DFT results

| crystal | system | method | remark | equilibrium defect charge state for EF at the orthorhombic HfO2 VBM [e] | lowest-energy charge state with the Fermi level at the conduction-band minimum of orthorhombic HfO2 [e] |
|---|---|---|---|---|---|
| interstitial H near the interface of orthorhombic HfO2(100) on amorphous SiO2 | 1.0 Å into the amorphous SiO2 from interface 2, bonded to 1 O at charge +1, bonded to 1 Hf + 1 Si at charge -1 | HISS | one site in one model; shallow levels aren't counted | 1 | -1 |
| missing oxygen atom near the interface of o-HfO2(100) on a-Al2O3 | 5.9 Å into the orthorhombic HfO2 from interface 1, at a site bonded to 3 Hf | HSE | one site in one model; shallow levels aren't counted; the defect moves or rebonds away from this site | 2 | -2 |